First-principles data

monoclinic Zn2MoO4 [C2/c, no. 15] / DFT-HSE06 / average distance from the Mo site to its 4 nearest neighbors 1.809 Å